Simulation summary

Crystal; System; Method; Remark; ¹⁷O quadrupolar coupling constant CQ [MHz]; Voronoi spin population of the atom [electrons]
theta-alumina; N_{O}-N_{O}, charge +1, spin 1/2, on the O site with 3 Al at a mean 1.79 Å and the O site with 3 Al at a mean 1.79 Å, about C2h symmetry, nucleus: O with 3 Al at 1.75 to 1.89 Å, 2.98 Å from the atom with the most spin, mean of 4 alike; r2SCAN on HSE06 geometries; this charge is never the stable one; 4.18; 0.012